Calculated properties

HfZrTa2V4Ge4 (I4mm) by r2SCAN meta-GGA => lattice constant a 5.142 Å, unit-cell edge length c 14.37 Å, density 9.842 g/cm3, mean nearest-neighbor separation 2.608 Å
tin zinc selenide SnZnSe2 (P6_3mc) by r2SCAN+rVV10 => lattice constant a 3.978 Å, unit-cell edge length c 15.39 Å, density 5.385 g/cm3, mean nearest-neighbor separation 2.542 Å
La2AsBi (R-3m) by r2SCAN meta-GGA => lattice constant a 4.529 Å, unit-cell edge length c 22.41 Å, density 7.029 g/cm3, mean nearest-neighbor separation 3.175 Å
calcium hafnium oxide Ca2Hf3O8 (C2/m) by r2SCAN meta-GGA => lattice constant a 11.30 Å, b-axis length 6.450 Å, unit-cell edge length c 5.379 Å, density 6.747 g/cm3, mean nearest-neighbor separation 2.105 Å, ∠(a, c) of the conventional cell 111.0 deg
titanium tantalum silicide TiTa3Si2 (Fmm2), +0.5% biaxial strain in the (001) plane by r2SCAN meta-GGA => lattice constant a 5.040 Å, b-axis length 8.774 Å, unit-cell edge length c 8.655 Å, density 11.22 g/cm3, mean nearest-neighbor separation 2.594 Å, minimum first-shell distance around Ti 2.632 Å
barium phosphide BaP3 (C2/m), +1% biaxial strain in the (100) plane by r2SCAN meta-GGA => lattice constant a 11.67 Å, b-axis length 7.771 Å, unit-cell edge length c 4.825 Å, density 3.788 g/cm3, mean nearest-neighbor separation 2.451 Å, minimum first-shell distance around P 2.183 Å
beryllium zinc mercury sulfide Be2ZnHgS4 (P-42m) by r2SCAN meta-GGA => lattice constant a 5.197 Å, unit-cell edge length c 5.397 Å, density 4.696 g/cm3, mean nearest-neighbor separation 2.223 Å, minimum first-shell distance around Zn 2.348 Å, first-shell Zn bond distance (max.) 2.348 Å
Rb2NbSeBr3Cl2 (Fmm2) by r2SCAN meta-GGA => lattice constant a 10.18 Å, b-axis length 10.47 Å, unit-cell edge length c 10.75 Å, density 3.786 g/cm3, mean nearest-neighbor separation 2.750 Å